DFT results

With HSE06, we obtain for B on C's site next to Mg on C's site in C (Fd-3m) (charge +1, spin 1, about C3v symmetry, nucleus: C with 3 C at 1.48 to 1.50 Å and 1 Mg at 1.92 Å, with the most spin, mean of 3 alike) an A_iso(¹³C) of 38.5 MHz, an anisotropic ¹³C HFC A_aniso (A∥ = A_iso + 2A_aniso) of 25.2 MHz, a ∫(ρ↑ − ρ↓) dV over the atom's Voronoi cell of 0.417 electrons, a s-projected spin magnetization within the atom's PAW sphere of 0.020 electrons and an integrated p spin density inside the atomic PAW sphere of 0.272 electrons.
Calculations on a defect pair of substitutional B on the Si site and substitutional vanadium on the Si site in 4H-SiC (4H polytype, charge -1, spin 1/2, on the hexagonal site of Si and the quasi-cubic site of Si, about C1 symmetry, nucleus: C with 1 B at 1.73 Å, 2 Si at 1.87 to 1.88 Å and 1 V at 1.95 Å, 1.95 Å from the atom with the most spin) with PBEsol on HSE06 geometries yield an A_iso(¹³C) of -13.3 MHz, an anisotropic ¹³C HFC A_aniso (A∥ = A_iso + 2A_aniso) of 1.53 MHz and a ∫(ρ↑ − ρ↓) dV over the atom's Voronoi cell of -0.010 electrons.